First-principles data

the reaction MoH(NH3)Cp2* → MoHCp2* + NH3* on Mo/N-terminated β-Mo2N(001) was studied in RPBE//rev-vdW-DF2 (remark: this method puts whole depositions too far uphill; the program warned about an electronic state), where its ΔrE for separately adsorbed species equals -0.95 eV.
the CFCl + CF2 dissociation channel of the isolated C2F3Cl molecule (parent molecule: chlorotrifluoroethylene) was studied in B2GP-PLYP-D3(BJ)//ωB97X-D3(BJ) (remark: not checked against measurements), where its 0 K bond dissociation energy equals 3.62 eV.
Within LAK, N substituting for O in a Pt(111)/monoclinic HfO2(010)/Pt(111) stack (9.7 angstrom from the electrode's outer atomic plane at interface no. 1, inside monoclinic HfO2, bonding partners 3 Hf, 9.4×10¹³ per square centimetre) (remark: one site in one model; includes a false magnetism of the electrode) is found to have a defect charge state in electronic equilibrium with the electrode of -1 e, a defect-to-electrode electron transfer (Bader charge analysis) of -0.40 and a Q_Bader(N) of -1.73 e.
gaseous Ir(C5Me5)(cod) (name: (1,5-cyclooctadiene)(pentamethylcyclopentadienyl)iridium) was studied in ωB97X-D3(BJ), where its ZPVE equals 11.142 eV.
Within CCSD(T)//PBE0-D3(BJ), the gas-phase reaction ZrF4 + H2O → ZrF3(OH) + HF (remark: not checked against measurements; the saddle lies below the separated products; the barrier from the reactants' complex may be much higher) is found to have a ΔH^‡ at 298 K for one step, referenced to isolated reactants of 4.0 kJ/mol.
amorphous In-Ti-O (In:Ti = 5:1) was studied in r²SCAN (remark: a learned potential made the glass; not checked against measurements), where its mean Bader charge per In atom equals 1.95 e, its mean Bader charge per Ti atom equals 2.29 e and its mean Bader charge per O atom equals -1.27 e.
one Co atom on substrate-free monolayer 1H-MoTe2 with an isolated O_Te point defect in the top Te sublayer (at its most stable site) was studied in r2SCAN+rVV10, where its out-of-plane position relative to the sheet center plane equals 1.06 Å, its Bader charge of Co equals 0.25 e, its atomic moment of cobalt by Hirshfeld analysis equals 1.15 μB, its spin moment of the whole cell (N↑ − N↓) equals 1 μB, its r_min(Co–O) equals 1.81 Å and its r_min(Co–Mo) equals 2.21 Å.
An O atom (bonded to 1 In and 2 Zn; 3.71 Å from the defect) at an O vacancy holding one H (charge -1; as H on metal; the missing O was bonded to 2 In and 2 Zn; nearest metals Zn at 1.8 Å, Zn at 1.9 Å, In at 2.1 Å, In at 2.5 Å and Zn at 3.6 Å) in amorphous In-Ga-Zn oxide (In:Ga:Zn = 4:2:3) was studied in r²SCAN (remark: not checked against measurements; a learned potential made the glass; it may ionize in a larger cell; metals trap two of the electrons, and in HSE06 such forms are almost never as stable as charge +1; without the cell's charged background, about 0.2 eV higher per unit of positive charge; with the core hole its sign may differ), where its initial-state contribution to the O 1s binding energy shift from the average over O atoms in the defect-free film equals -0.07 eV and its O 1s binding energy shift without final-state effects, relative to the same atom in the absence of the defect equals -0.21 eV.
Within LAK on r2SCAN geometries, an In atom (bonded to 6 O; 3.08 Å from the defect) at interstitial H (charge -1; as H on metal; nearest metals In at 2.0 Å, In at 2.1 Å, Zn at 2.4 Å, Zn at 2.6 Å and Zn at 2.7 Å) in amorphous In-Zn-O with In:Zn = 1:3 (remark: such values missed their lab check, which had only other elements; a learned potential made the glass; usually not the lowest form at this charge) is found to have a ¹¹⁵In quadrupolar coupling constant C_Q of -68 MHz.
12.5 cat.% Si-doped tetragonal ZrO2 (P42/nmc), dopants filling adjacent cation planes in turn normal to the polar-phase b axis (no applied stress or strain, modeled with a Zr28Si4O64 cell) was studied in r2SCAN+rVV10 (remark: not checked against measurements), where its smallest pseudocubic lattice constant equals 4.994 Å, its intermediate edge length of the pseudocubic cell equals 5.084 Å and its longest cell edge in the pseudocubic setting equals 5.131 Å.
Within scalar-relativistic r2SCAN, an isolated system of one neutral calcium atom and one neutral iron atom (lowest-energy electronic state found) is found to have an energy of the next electron configuration found above the lowest at 0.25 Å separation of 0.50 eV, an energy of the next electron configuration found above the lowest at 0.45 Å separation of 0.64 eV, an energy of the next electron configuration found above the lowest at 0.5 Å separation of 0.14 eV, an energy of the next electron configuration found above the lowest at 1.3 Å separation of 0.38 eV, an energy of the next electron configuration found above the lowest at 1.4 Å separation of 0.26 eV and an energy of the next electron configuration found above the lowest at 1.5 Å separation of 0.79 eV.
Zr5Pb3Te (P63/mcm) (r2SCAN structure) was studied in r2SCAN + Boltzmann transport with a constant relaxation time (remark: this method missed its lab check on Hall coefficients for a constant mean free path), where its ordinary Hall coefficient R0 at 295 K in a weak field parallel to a (negative for electron-like carriers) equals 28.9 ×10⁻¹⁰ m³/C, its RH (ordinary, B → 0, B ∥ c, T = 295 K, negative if electron-like) equals -20.2 ×10⁻¹⁰ m³/C and its directional mean of the ordinary Hall coefficient for ωcτ ≪ 1 at 295 K (RH < 0 for electrons) equals 12.6 ×10⁻¹⁰ m³/C.